Computed values

r²SCAN-L gives a neutral missing calcium atom in CaMg6La (P-6m2) (48-atom simulation cell, with respect to the elemental phases) (remark: doubtful: it includes the strain energy of another functional's geometry) a defect formation energy of 1.4 eV.

DFT-r2SCAN predicts that an indium atom occupying a titanium lattice site (site 2 of 3) in lithium hexatitanate (C2/m) (substitution level 1/12) has a lattice constant a of 15.45 Å, a lattice constant b of 3.766 Å, a lattice constant c of 9.201 Å, a mean distance from the doped site to its 6 nearest neighbours of 2.173 Å and a change in volume per atom of 1.786 %.

DFT-HSE06 gives the (11-20) surface of BaGaSnH (P3m1) (6.8 Å film) (remark: doubtful: the cells may differ in a second way, such as a distortion that only some of them made, so their differences needn't come from the stated change) an electron affinity of 3.7 eV.

DFT-PBEsol gives a neutral O vacancy (site 4 of 4) in Rb4CuSi2O7 (P-1) (28-atom cell, from the pure elements) (remark: doubtful) a defect formation energy of 4.6 eV.